cubic AgInPdZn [F4̄3m] / mBEEF / volume: 16.5 Å³ per atom
rhombohedral BrF₂Na [R3̄m] / DFT-HSE06 / computed bandgap: 3.28 eV
rhombohedral Bi₈Te₃ [R3̄m], -3% axial strain in the [0001] direction / r2SCAN+D3(BJ) / mean transverse strain ε_trans: 0.797 %
Heusler Co₂MnSi, (111) in-plane biaxial strain of +2%, no out-of-plane cell relaxation / DFT-PBEsol / average DOS within approximately ±0.2 eV of the Fermi level: 0.313 states/eV per atom / average vF: 5.051 10⁵ m/s / spin polarization near the Fermi level: 99.10 % / largest atomic spin magnetic moment: 2.979 μ_B / total energy per atom referenced to zero strain: 14.90 meV/atom / half-trace of the in-plane stress tensor (compression negative): 10.63 GPa [experimental value: unstrained Co2MnSi (Heusler, Fm-3m): ordered moment 3.57 μB (for Mn)]
Sr2Ca3Pt2 [C2/m] / DFT-HSE06 / computed bandgap: 0.00 eV
cubic Pt₄RuTa [F4̄3m] / MS-B86bl / ΔHf: -0.06 eV/atom
Pb3GeSe4 [C2/m] / r2SCAN+rVV10 / volume: 30.1 Å³ per atom
rhombohedral Al₄Co₂CuIr [R3̄m] / OFR2 / average DOS within approximately ±0.2 eV of the Fermi level: 0.614 states/eV per atom
CoNiSi4 [Pmmn], -1.5% biaxial strain in the (100) plane / WC / computed bandgap: 0.00 eV
tetragonal GaGeTi₁₀Zn₈ [I4/mmm] / DFT-HSE06 / ΔHf: -0.22 eV/atom
cubic Fe₁₁Si₅ [Pm3̄m] / HISS (remark: doubtful) / volume: 12.2 Å³ per atom
tetragonal Cd₂Cu₉Ge [P4/mmm] / r2SCAN+SOC / volume: 13.1 Å³ per atom